Calculated properties

[PBE] TaRuIrCo (Pmmm): lowest q = 0 optical phonon frequency ν_opt (minus sign if imaginary) = 119.3 cm-1
[LDA] RuSi2 (Fm-3m): lowest q = 0 optical phonon frequency ν_opt (minus sign if imaginary) = 271.0 cm-1
[LDA] CdO (P4/nmm), same cell size and shape as SnO: lowest q = 0 optical phonon frequency ν_opt (minus sign if imaginary) = -220.6 cm-1
[rVV10] WSn3Te8 (P-6m2): lowest q = 0 optical phonon frequency ν_opt (minus sign if imaginary) = -38.18 cm-1
[GFN1-xTB (tight binding)] GaAl4PAs4 (R3m): lowest q = 0 optical phonon frequency ν_opt (minus sign if imaginary) = 38.00 cm-1
[LDA] LiTlCl3 (Fm-3m): lowest q = 0 optical phonon frequency ν_opt (minus sign if imaginary) = -176.2 cm-1
[SevenNet-l3i5 (machine-learned potential)] Ta2Nb4S15 (Cm): lowest q = 0 optical phonon frequency ν_opt (minus sign if imaginary) = 40.56 cm-1
[MACE-MPA-0 (machine-learned potential)] ScCa2TaO6 (Pmm2): lowest q = 0 optical phonon frequency ν_opt (minus sign if imaginary) = 67.00 cm-1
[RPBE] CaF2-type PtAl2, +1% isotropic strain within the (001) plane: lowest q = 0 optical phonon frequency ν_opt (minus sign if imaginary) = 221.7 cm-1
[r2SCAN] LaLuF6 (P2/m): lowest q = 0 optical phonon frequency ν_opt (minus sign if imaginary) = -70.95 cm-1, mean high-frequency relative permittivity = 2.341, mean long-wavelength refractive index = 1.530
[r2SCAN] Na4Cd2CS2 (P4/mmm): lowest q = 0 optical phonon frequency ν_opt (minus sign if imaginary) = 37.96 cm-1
[PBE] Lu3ScS4 (Pm-3m): lowest q = 0 optical phonon frequency ν_opt (minus sign if imaginary) = 66.93 cm-1
[PBE] ordered Hg0.5Zn0.5S0.75Se0.25 (Pm): lowest q = 0 optical phonon frequency ν_opt (minus sign if imaginary) = 10.36 cm-1
[PET-OMat-S (machine-learned potential)] ordered W3Ga0.5Al0.5 (Pm-3): lowest q = 0 optical phonon frequency ν_opt (minus sign if imaginary) = 106.1 cm-1
[PET-OMat-S (machine-learned potential)] Ta2Nb3N5 (C2/m): lowest q = 0 optical phonon frequency ν_opt (minus sign if imaginary) = -151.4 cm-1
[PBEsol] TaGa3 (I4/mmm), -1% biaxial strain in the (001) plane: lowest q = 0 optical phonon frequency ν_opt (minus sign if imaginary) = 87.67 cm-1
[PBEsol] CsSbP2O8 (P-3), uniaxial strain ε = -1.6% along [0001]: lowest q = 0 optical phonon frequency ν_opt (minus sign if imaginary) = 56.97 cm-1, mean high-frequency relative permittivity = 2.851, mean long-wavelength refractive index = 1.689, birefringence n_∥ − n_⊥ relative to the optic axis = 0.004
[SevenNet-l3i5 (machine-learned potential)] Mn2Fe4HgGe (R-3m) (remark: not the ground state; doubtful: it relaxed to a cell whose proportions differ from the given one's by over 8%): lowest q = 0 optical phonon frequency ν_opt (minus sign if imaginary) = 76.29 cm-1
[PBE] SnGeC14 (P-4m2), -0.5% biaxial strain in the (001) plane: lowest q = 0 optical phonon frequency ν_opt (minus sign if imaginary) = 218.9 cm-1, mean high-frequency relative permittivity = 7.117
[MACE-MPA-0 (machine-learned potential)] NiPtS2 (P-3m1): lowest q = 0 optical phonon frequency ν_opt (minus sign if imaginary) = 11.22 cm-1
[PBE] wurtzite ZnO (P63mc), -1.2% uniaxial strain along [0001]: lowest q = 0 optical phonon frequency ν_opt (minus sign if imaginary) = 91.44 cm-1
[PET-OMAD-S+D3(BJ) (machine-learned potential)] YInN2 (R-3m): lowest q = 0 optical phonon frequency ν_opt (minus sign if imaginary) = 128.9 cm-1
[PET-OMat-S (machine-learned potential)] ordered GaP0.25As0.75 (Amm2), -1.5% isotropic strain within the (001) plane: lowest q = 0 optical phonon frequency ν_opt (minus sign if imaginary) = 50.68 cm-1
[PBEsol] TiAl (P-6m2): lowest q = 0 optical phonon frequency ν_opt (minus sign if imaginary) = 183.1 cm-1
[BLYP] gamma-MoC (P-6m2): lowest q = 0 optical phonon frequency ν_opt (minus sign if imaginary) = 471.3 cm-1
[PET-OMat-S+D3(BJ) (machine-learned potential)] Ba2ZrSnO6 (P4/mmm), +1% biaxial strain in the (001) plane: lowest q = 0 optical phonon frequency ν_opt (minus sign if imaginary) = 84.00 cm-1
[r2SCAN] fcc ScH2: lowest q = 0 optical phonon frequency ν_opt (minus sign if imaginary) = 997.4 cm-1
[MACE-MPA-0 (machine-learned potential)] TiW (Cmmm), -3% biaxial strain in the (001) plane, other dimensions held: lowest q = 0 optical phonon frequency ν_opt (minus sign if imaginary) = 146.7 cm-1
[SevenNet-0 (machine-learned potential)] ordered Hf0.375Ti0.625Si (Pmm2) (remark: doubtful: it relaxed to a cell whose proportions differ from the given one's by over 8%): lowest q = 0 optical phonon frequency ν_opt (minus sign if imaginary) = -64.97 cm-1
[PBEsol+D3(BJ)] wurtzite GaN (P6_3mc): lowest q = 0 optical phonon frequency ν_opt (minus sign if imaginary) = 128.2 cm-1
[PBE] ordered Sc0.8Al0.2N (C2/m): lowest q = 0 optical phonon frequency ν_opt (minus sign if imaginary) = 190.0 cm-1
[r2SCAN] B3 AlSb, -1.2% isotropic strain within the (001) plane: lowest q = 0 optical phonon frequency ν_opt (minus sign if imaginary) = 319.4 cm-1